Calculated properties

Crystal & Space group & System & Method & Remark & Result \\
\hline
α-cristobalite SiO2(101) with 4.9 single silanols per nm² & - & band of the antisymmetric C-H stretch of CH3 bonded to Si (6 modes per cell) at the reacting site before the step O-SiMe3* + ZrCp(NMe2)3 → O-Zr(C5H5)(NMe2)2* + SiMe3(NMe2) (earlier: SiMe3(NMe2) binds at O-H and loses NMe2 as HNMe2), 1.6 nm² cell & rev-vdW-DF2 & not checked against measurements & infrared intensity per cell for polarization perpendicular to the surface 14 km/mol \\
dimolybdenum carbide & Pbcn & Sc diffusing by the vacancy mechanism, on the Mo site, paired with a V_Mo, axes a < c < b & RPBE on r²SCAN geometries & not checked against measurements; activation energies built on it missed their lab check & energy barrier for migration parallel to [100] 2.69 eV; upper-bound migration barrier for diffusion in the (010) plane 2.74 eV; E$_{m}$ (3D), upper bound 2.80 eV; highest saddle-point energy for solute jumps, relative to the most stable solute–vacancy pair 2.33 eV \\